Simulation summary

interstitial hydrogen near the SiO₂/Si(110) heterointerface, distance to interface 1 = 1.3 Å, in a-SiO₂, CN(Si) = 2 at q = +1, CN(Si) = 1 at q = -1 by HSE06 (remark: one site in one model; its rebonding leaves an atom further out short of a bond; this method missed its lab check) -> isotropic hyperfine coupling constant A_iso of the 29Si nucleus with the most spin density, charge state 0 -240.1 MHz